## niobium vanadium nitride Nb₄VN₅ (P6₃/mmc), double counting: fixed, bands: r2scan, kelvin: 600
r2SCAN+DMFT at 600 K with a fixed double counting, paramagnetic results
gap in the paramagnetic DMFT spectral function: 0.0 eV

## CrP₂O₇ (P1̄)
r2SCAN+U results
bulk modulus K: 54 GPa

## Ni2Pd11Sn3 (P4/mmm)
DFT (r2SCAN) results
remark: the magnetic order is undecided
total magnetic moment per atom: 0.19 μB per atom

## copper iridium oxide CuIrO₂ (R3̄m)
DFT (r2SCAN) results
largest local moment: 0.58 μB
spontaneous magnetization: 0.00 T
magnitude of the spin polarization at the Fermi level: 0.00 %
energetic preference for ferromagnetism over the lowest-lying alternative ordering: -25 meV per magnetic atom

## strontium zirconium vanadium nitride SrZr₂VN₅ (Pnma)
r2SCAN+rVV10 results
total magnetic moment per atom: 0.00 μB per atom

## copper iridium oxide Cu₃Ir₄O₁₂ (Im3̄)
r2SCAN+U results
G-modulus: 88 GPa
Young's modulus: 236 GPa

## nickel ruthenium antimonide Ni₃RuSb₃ (Cmcm)
r2SCAN+rVV10 results
density ρ: 9.43 g cm⁻³
energy above the convex hull of competing phases: 110 meV/atom
cohesive energy of the solid: 4.38 eV atom⁻¹
DOS(E_F): 0.52 per eV per atom

## francium telluride Fr₂Te (Fm3̄m)
DFT (r2SCAN) results
formation energy from the elements: -1.15 eV atom⁻¹